Computed values

optB88-vdW run on KMg4Sb3 in R-3m finished: lowest optical phonon at the zone centre (negative if imaginary) = 49.15 cm⁻¹
DFT-r2SCAN run on Ca2ZnO3 in Cc, monoclinic finished: lowest optical phonon at the zone centre (negative if imaginary) = 73.22 cm⁻¹, mean electronic relative permittivity = 3.398, long-wavelength refractive index (mean over directions) = 1.843